At the GGA-PBEsol level, substitutional oxygen in diamond-cubic germanium in Fd-3m (q = -1, S = 1/2, O displaced into an interstitial-vacancy-like configuration) (remark: from a small supercell, whose images affect the defect strongly) shows a distance from O to Ge (the 2 nearest Ge among the neighbors of O and of its starting site) of 1.88 Å, a distance from O to Ge (the 3rd nearest Ge among the neighbors of O and of its starting site) of 2.72 Å and a distance from O to Ge (the 4th nearest Ge among the neighbors of O and of its starting site) of 2.97 Å.